First-principles data

| Formula | Symmetry | Theory | Result | observed |
|---|---|---|---|---|
| CsIO3 | R3m, no. 160 | r2SCAN+rVV10 | ρ_calc 5.18 g cm⁻³; energy relative to the most stable decomposition products -89 meV per atom; cohesive energy Ec 3.25 eV atom⁻¹ | CsIO3 (phase not stated): density 4.85 g/cm³ (298 K) |
| Zr5BeSn3 | P6_3/mcm, no. 193 | DFT (r2SCAN) | ρ_calc 7.28 g cm⁻³; energy relative to the most stable decomposition products -28 meV per atom; cohesive energy Ec 5.29 eV atom⁻¹; density of states at the Fermi level 0.70 per eV per atom | - |
| Ba5Nb4O15 | P-3m1 | r2SCAN+rVV10 | ρ_calc 6.32 g cm⁻³; energy relative to the most stable decomposition products -58 meV per atom; cohesive energy Ec 6.65 eV atom⁻¹ | - |
| Ca2TiGeO6 | P2_1/c, no. 14 | DFT (r2SCAN) | ρ_calc 4.58 g cm⁻³; energy relative to the most stable decomposition products 27 meV per atom; cohesive energy Ec 5.94 eV atom⁻¹ | - |
| Sr2AgPH2 | P6_3/mmc, no. 194 | r2SCAN+rVV10 | ρ_calc 4.33 g cm⁻³; cohesive energy Ec 3.29 eV atom⁻¹ | - |
| As2O3Te2Cl8 | P-43m, no. 215 | r2SCAN+D4 | ρ_calc 2.73 g cm⁻³ | - |
| ThP3 | P6_3/mmc, no. 194 | DFT (r2SCAN) | ρ_calc 6.40 g cm⁻³; cohesive energy Ec 4.76 eV atom⁻¹; density of states at the Fermi level 0.38 per eV per atom | - |
| NbMoSeS2 | P2_1/m, no. 11 | DFT (r2SCAN) | ρ_calc 5.98 g cm⁻³; energy relative to the most stable decomposition products 56 meV per atom; cohesive energy Ec 5.09 eV atom⁻¹; density of states at the Fermi level 0.38 per eV per atom | - |
| LiBeP | P4/nmm, no. 129 | DFT (r2SCAN) | ρ_calc 1.99 g cm⁻³; energy relative to the most stable decomposition products -127 meV per atom; cohesive energy Ec 3.59 eV atom⁻¹ | density 1.98 g/cm³ (anti-PbFCl type) |
| Li2PdNbO2 | P-6m2, no. 187 | DFT (r2SCAN) | ρ_calc 5.81 g cm⁻³; cohesive energy Ec 4.98 eV atom⁻¹; density of states at the Fermi level 0.221 per eV per atom | - |
| CaMg4Pb2Ge | P4/mmm, no. 123 | DFT-PBEsol | ρ_calc 5.07 g cm⁻³; density of states at the Fermi level 0.36 per eV per atom | - |
| Na2BeF4 | P2_1/c, no. 14 | DFT (r2SCAN) | ρ_calc 2.82 g cm⁻³; energy relative to the most stable decomposition products -26 meV per atom; cohesive energy Ec 4.60 eV atom⁻¹ | density 2.477 g/cm³ (γ', monoclinic, 293 K, pycnometry) |